Ca₂Ir₂Zn₃Al (Cm) / DFT (r2SCAN) / calcium 3d density of states at the Fermi energy per eV per calcium atom: 0.35 / iridium 5d density of states at the Fermi energy per eV per iridium atom: 0.43 / zinc 3d density of states at the Fermi energy per eV per zinc atom: 0.011 / aluminum 3p density of states at the Fermi energy per eV per aluminum atom: 0.56